formula & symmetry & case & functional & adsorption energy of F by r2SCAN [eV] \\
\hline
Ta4BeSi3As4 & Amm2 & (001) surface & r²SCAN & -0.03 \\
(001) tetragonal AuFe$_{2}$ surface & No. 139 & - & r²SCAN & 0.47 \\
TiAg2Al5 & Pmma & (001) surface, slab: large & r²SCAN & 0.07 \\
(21$\bar{1}$) monoclinic Co$_{2}$Ir$_{3}$ surface & No. 12 & - & r²SCAN & -0.31 \\
Cu5Sb4Te5 & R3m & (0001) surface & r²SCAN & -0.16 \\
Pd2AuAl & P4/nmm & (001) surface & r²SCAN & 0.71 \\
(001) tetragonal MoPd surface & No. 129 & slab: large & r²SCAN & -0.26 \\
(100) cubic C$_{3}$NTi$_{4}$ surface & No. 221 & slab: large & r²SCAN & -0.93 \\
NbSi & Cmcm & (111) surface, slab: large & r²SCAN & -1.17 \\
(0001) rhombohedral Co$_{3}$Ge$_{2}$ surface & No. 166 & slab: large & r²SCAN & -0.78 \\
(001) monoclinic AgC$_{12}$Hf$_{16}$S$_{8}$ surface & No. 10 & - & r²SCAN & 1.35 \\
(001) orthorhombic AlAuPt$_{2}$ surface & No. 51 & - & r²SCAN & 0.71 \\
(114) tetragonal Al$_{2}$Ga$_{2}$Ti surface & No. 139 & slab: large & r²SCAN & -1.70 \\
(101) orthorhombic CoTe$_{2}$ surface & - & slab: large & r²SCAN & 0.16 \\
CoB & I41/amd & (112) surface, slab: large & r²SCAN & -0.84 \\
Co3B & I-4 & (110) surface, slab: large & r²SCAN & -0.61 \\